ordered Sc₀.₂₅Ga₀.₇₅N [Cm] by DFT (r2SCAN) => electronic permittivity 5.78, lowest optical vibration at Γ 140 cm⁻¹, highest vibration at Γ, with the longitudinal shift 737 cm⁻¹, mean frequency of the polar vibrations 515 cm⁻¹